Compound; Case; Theory; Remark; Result
gaseous MoBr5; name: molybdenum pentabromide; B2GP-PLYP-D3(BJ)//ωB97X-D3(BJ); "not checked against measurements; a ground state's spin is unsure"; adiabatic ionization energy 8.37 eV
gaseous BMe2(NMe2); name: (dimethylamino)dimethylborane; CCSD(T)//ωB97X-D3(BJ); not checked against measurements; adiabatic ionization energy 8.51 eV
gaseous La(SH); name: (sulfanyl)lanthanum; ωB97M-V//ωB97X-D3(BJ); "not checked against measurements; spin-contaminated"; "adiabatic ionization energy 5.61 eV; EA (vertical) 0.75 eV; adiabatic electron affinity EA_ad 0.79 eV; vertical photodetachment energy of the anion 0.86 eV"
gaseous PMe(SMe); name: (methanethiolato)(methyl)phosphorus; ωB97M-V//ωB97X-D3(BJ); not checked against measurements; adiabatic ionization energy 7.02 eV
gaseous Mo(CO)3(NMe3); name: tricarbonyl(trimethylamine)molybdenum; ωB97M-V//ωB97X-D3(BJ); not checked against measurements; adiabatic ionization energy 6.61 eV
gaseous Co(CO)(NO)(OH2); name: aqua(carbonyl)(nitrosyl)cobalt; B2GP-PLYP-D3(BJ)//ωB97X-D3(BJ); "not checked against measurements; an electronic state is unsure"; adiabatic ionization energy 7.08 eV
gaseous YH(OH); name: hydrido(hydroxo)yttrium; ωB97M-V//ωB97X-D3(BJ); not checked against measurements; adiabatic ionization energy 5.81 eV
gaseous SiH3SiH; name: silylsilylene; r²SCAN-D4//ωB97X-D3(BJ); -; adiabatic ionization energy 8.10 eV